Simulation summary

compound & system & functional & remark & result \\
\hline
a-SiO2 (4.1 OH/nm²) & reaction [C2H3O2]* + Hf(OtBu)4 → OtBu* + [C2H3O2]Hf(OtBu)3 (Hf(OtBu)4 = tetrakis(tert-butoxo)hafnium) at a full inhibitor layer of acetic acid (bound by AcOH + OH* → C2H3O2* + H2O; 3.4 per nm²), less one molecule per cell,, lateral cell area 1.45 nm², under 10 Pa of gas & transition-state theory on r2SCAN+rVV10 & not checked against measurements; one patch of a glass that a learned potential made; the slab has a lower form; with estimated vibrations & log10 of net reaction events per site per second at 150 °C, disregarding competing reactions -3.7; log10 of net reaction events per site per second at 250 °C, disregarding competing reactions -4.3; log10 of net reaction events per site per second at 350 °C, disregarding competing reactions -4.6 \\
bare Ru(0001) & reaction Ru(chd)(CO)3 → Ru(chd)(CO)2* + CO* (Ru(chd)(CO)3 = tricarbonyl(1,3-cyclohexadiene)ruthenium) at a full inhibitor layer of acetic acid (bound by AcOH → C2H3O2* + ½ H2; 7.6 per nm²), less one molecule per cell,, 1.57 nm² cell, gas at 10 Pa & transition-state theory on optB88-vdW//r2SCAN+rVV10 & not checked against measurements; from a constrained structure, not a true saddle; the final products' energy is unknown; the inhibitors move aside, over an unknown barrier; with estimated vibrations & log10 of net reaction events per site per second at 150 °C, disregarding competing reactions -34.8; log10 of net reaction events per site per second at 250 °C, disregarding competing reactions -28.9; log10 of net reaction events per site per second at 350 °C, disregarding competing reactions -24.8 \\
a-Si3N4 with 4.3 NH2/nm² and 4.3 NH/nm² & reaction N-H* + MoO2Cl2 → N-MoO2Cl* + HCl at a full inhibitor layer of phenol (bound by phenol → C6H5O* + H*; 1.7 per nm²), lateral cell area 1.16 nm², under 10 Pa of gas & transition-state theory on rev-vdW-DF2//r2SCAN+rVV10 & not checked against measurements; its edge-sharing tetrahedra may be unusually reactive; one patch of a glass that a learned potential made; the slab has a lower form; with estimated vibrations & log10 of net reaction events per site per second at 250 °C, disregarding competing reactions -0.1; log10 of net reaction events per site per second at 400 °C, disregarding competing reactions -0.2; log10 of net reaction events per site per second at 550 °C, disregarding competing reactions -0.2 \\
bare W(110) & reaction Zr(NMe2)4 → C8H23N4Zr* + H* (by C-H scission; Zr(NMe2)4 = tetrakis(dimethylamido)zirconium) at a full inhibitor layer of butanethiol (bound by BuSH → C4H9* + S* + ½ H2; 2.7 per nm²), less one molecule per cell,, 1.48 nm² cell, gas at 10 Pa & transition-state theory on r2SCAN+rVV10 & not checked against measurements; assumes that the H is carried off; from a constrained structure, not a true saddle; its electronic state is in doubt; other bonds change too; the top may be a constrained point on the way into the layer; with estimated vibrations & log10 of net reaction events per site per second at 150 °C, disregarding competing reactions 4.1; log10 of net reaction events per site per second at 250 °C, disregarding competing reactions 2.8; log10 of net reaction events per site per second at 350 °C, disregarding competing reactions 1.2 \\
a-Al2O3 (7.2 OH/nm²) & reaction O-H* + Ru(chd)(CO)3 → O-Ru(CO)3(chd·H)* (Ru(chd)(CO)3 = tricarbonyl(1,3-cyclohexadiene)ruthenium), lateral cell area 1.11 nm², under 10 Pa of gas & transition-state theory on rev-vdW-DF2//r2SCAN+rVV10 & this method missed its lab check on sticking probabilities; a lower path may exist; one patch of a glass that a learned potential made; the product can fall back, so it assumes a further step that takes 1 s; the slab has a lower form; with estimated vibrations & log10 of net reaction events per site per second at 150 °C, disregarding competing reactions -18.1; log10 of net reaction events per site per second at 250 °C, disregarding competing reactions -17.4; log10 of net reaction events per site per second at 350 °C, disregarding competing reactions -16.8; log10 of net reaction events per site per second at 450 °C, disregarding competing reactions -16.4 \\
bare TiN(100) & reaction Ru(dmbd)(CO)3 → Ru(dmbd)(CO)2* + CO* (Ru(dmbd)(CO)3 = tricarbonyl(2,3-dimethylbutadiene)ruthenium) at a full inhibitor layer of acetic acid (bound by AcOH → C2H3O2* + ½ H2; 5.6 per nm²), less one molecule per cell,, 1.78 nm² cell, gas at 10 Pa & transition-state theory on optB88-vdW//r2SCAN+rVV10 & not checked against measurements; its electronic state is in doubt; no saddle was found; the product can fall back, so it assumes a further step that takes 1 s; the products lie above the transition state; with estimated vibrations & log10 of net reaction events per site per second at 150 °C, disregarding competing reactions -15.0; log10 of net reaction events per site per second at 250 °C, disregarding competing reactions -15.1; log10 of net reaction events per site per second at 350 °C, disregarding competing reactions -15.3 \\
a-HfO2 (6.7 OH/nm²) & reaction O-[C4H12NSi]* + Hf(OtBu)4 → O-Hf(OtBu)3* + [C4H12NSi]OtBu (Hf(OtBu)4 = tetrakis(tert-butoxo)hafnium) at a full inhibitor layer of bis(dimethylamino)dimethylsilane (bound by SiMe2(NMe2)2 + H* → SiC4H12N* + C2H7N; 1.7 per nm²), less one molecule per cell,, lateral cell area 1.19 nm², under 10 Pa of gas & transition-state theory on ωB97M-V//r2SCAN+rVV10 & not checked against measurements; crowded by its periodic images; from a constrained structure, not a true saddle; one patch of a glass that a learned potential made; with estimated vibrations & log10 of net reaction events per site per second at 150 °C, disregarding competing reactions -5.7; log10 of net reaction events per site per second at 250 °C, disregarding competing reactions -5.0; log10 of net reaction events per site per second at 350 °C, disregarding competing reactions -5.4 \\
Cu(111) (clean surface) & reaction [C6H6N]* + Hf(OiPr)4 → OiPr* + [C6H6N]Hf(OiPr)3 (Hf(OiPr)4 = tetraisopropoxohafnium) at a full inhibitor layer of aniline (bound by aniline → C6H6N* + ½ H2; 5.4 per nm²), lateral cell area 1.48 nm², under 10 Pa of gas & transition-state theory on r2SCAN+rVV10 & not checked against measurements; a surface atom is drawn up, over an unknown barrier; an inhibitor lifts off the surface, over an unknown barrier; an unconfirmed saddle; with estimated vibrations & log10 of net reaction events per site per second at 150 °C, disregarding competing reactions -29.0; log10 of net reaction events per site per second at 250 °C, disregarding competing reactions -23.1; log10 of net reaction events per site per second at 350 °C, disregarding competing reactions -19.1 \\